Compound & Space group & System & Method & Remark & Result \\
\hline
TiCu₈ & I4/mmm & - & EAM (force field) & - & G_Hill 27.85 GPa; Hill-averaged Young's modulus 75.29 GPa; c11 149.8 GPa; c12 33.17 GPa; c13 76.47 GPa; c33 93.18 GPa \\
Zn3STe2 & C222 & neutral Te-on-Zn antisite (next to 2 S and 2 Te), 24-atom cell, from the pure elements & PET-OMat-S (machine-learned potential) & - & defect formation energy 2.09 eV \\
CdO & P63/mmc & (0001) surface, 9.5 Å film & TASK & - & valence band maximum below the vacuum level 4.97 eV \\
Y₄N₂STeSe & Cm & - & hybrid DFT (HSE06) & doubtful & electron effective mass m* 0.66 mₑ \\
TiNbO₄ & Cm & neutral missing oxygen atom (site 7 of 9), 36-atom simulation cell & DFT (r2SCAN) & - & average outward displacement of the defect's nearest neighbors 0.082 angstrom; maximum atomic displacement in the host lattice 0.245 angstrom \\
MnAuZn₂(100) & I4̄m2 & 6.0 Å thick film & DFT-PBEsol & - & DOS within ~0.2 eV of EF 0.562 states/eV per atom; maximum local spin moment 3.854 μB \\
RuAl5 & I4/mcm & - & DFT (r2SCAN) & - & lattice parameter along the a axis 6.392 angstrom; lattice parameter c 9.706 angstrom \\
tetragonal Rh₂CoSb(100) & - & 3.9 Å thick film & DFT-PBEsol & - & net spin moment 0.57 μB/atom \\